At the r2SCAN level, the (100) face of cubic Ta4GaSe8 [F-43m, No. 216] (outermost layer 4 Se, subsurface 2 Ta) shows a surface energy of 0.35 J/m².
At the r2SCAN level, the (101) face of tetragonal Ta2La3N5Se2 [I4/mmm, No. 139] (outermost layer a half layer of La, subsurface N) shows a surface energy of 1.14 J/m².
At the r2SCAN level, the (100) face of orthorhombic GaNiEr [Pnma, No. 62] (outermost layer Er, subsurface Ga) shows a surface energy of 1.57 J/m².
At the r2SCAN level, the (114) face of tetragonal Pt4Ni3Ta [I4/mmm, No. 139] (outermost layer Pt4Ni3Ta, subsurface Pt4Ni3Ta) shows a surface energy of 1.96 J/m².
According to r2SCAN+rVV10, the (001) face of monoclinic NaH4PO8S [P21, No. 4] (outermost layer H, subsurface O, O and P) has a surface energy of 0.28 J/m².
At the r2SCAN level, the (001) face of monoclinic Ti3Y2Si4 [P21/c, No. 14] (outermost layer a half layer of Ti, subsurface Y) shows a surface energy of 1.77 J/m².
According to r2SCAN+U, the (110) surface of La2NiO3F2 [Cccm] (ending in half a plane of Ni over F) has a surface energy of 1.13 J/m².
At the r2SCAN+rVV10 level, the (100) face of monoclinic InSeF [C2/m, No. 12] (outermost layer Se, subsurface F) shows a surface energy of 0.14 J/m².
According to r2SCAN+U, the (111) face of spinel cobalt chromite [Fd-3m, No. 227] (outermost layer a half layer of Cr, subsurface Co) has a surface energy of 2.14 J/m².
At the r2SCAN level, the (100) face of orthorhombic ScY [Pmma, No. 51] (outermost layer ScY, subsurface ScY) shows a surface energy of 1.11 J/m².
At the r2SCAN+U level, the (10-10) face of 6H hexagonal perovskite MoCr2Ba3O9 (outermost layer 2 O, subsurface Ba2Cr2O2) shows a surface energy of 1.26 J/m².
At the r2SCAN+U level, the (011) face of triclinic V(PO4)F (vanadium fluorophosphate) [P-1, No. 2] (outermost layer O, subsurface F and PO) shows a surface energy of 0.63 J/m².
According to r2SCAN, the (100) face of orthorhombic AuPdLaCa [Amm2, No. 38] (outermost layer a half layer of CaPd, subsurface LaAu) has a surface energy of 1.00 J/m².
At the r2SCAN level, the (110) face of orthorhombic CdSO4 (cadmium sulfate) [Cmcm, No. 63] (outermost layer a half layer of Cd, subsurface O) shows a surface energy of 0.72 J/m².
According to r2SCAN, the (010) surface of Sr2CaTeO6 [P21/c] (ending in O over O and SrO) has a surface energy of 1.44 J/m².
At the r2SCAN level, the (100) surface of NbSiP [P4/nmm] (ending in NbSiP over NbSiP) shows a surface energy of 2.04 J/m².
At the r2SCAN+U level, the (110) surface of FeAlF5 [Immm] (ending in half a plane of F over F and FeAlF2) shows a surface energy of 0.65 J/m².
At the r2SCAN level, the (110) surface of AlTiN2 [P4/mmm] (ending in AlTiN2 over AlTiN2) shows a surface energy of 1.42 J/m².
According to r2SCAN, the (103) face of tetragonal MgKP [P4/nmm, No. 129] (outermost layer KP, subsurface Mg) has a surface energy of 0.49 J/m².
At the r2SCAN level, the (110) face of orthorhombic Tl5Tb3 [Cmcm, No. 63] (outermost layer a half layer of Tl, subsurface Tl) shows a surface energy of 0.81 J/m².
At the r2SCAN level, the (001) face of orthorhombic GaRhY [Pnma, No. 62] (outermost layer Y, subsurface Rh) shows a surface energy of 1.59 J/m².
At the r2SCAN+rVV10 level, the (010) face of orthorhombic ordered Mg0.25Hg0.75Te [Pmn21, No. 31] (outermost layer Hg2Te2, subsurface MgHgTe2) shows a surface energy of 0.23 J/m².
According to r2SCAN, the (10-14) face of rhombohedral BaZnC2O6 [R-3, No. 148] (outermost layer O, subsurface O and CO) has a surface energy of 0.36 J/m².
According to r2SCAN, the (11-1) face of monoclinic BaGe2F6 [C2/c, No. 15] (outermost layer F, subsurface F (out of GeF), Ge (out of GeF) and F) has a surface energy of 0.24 J/m².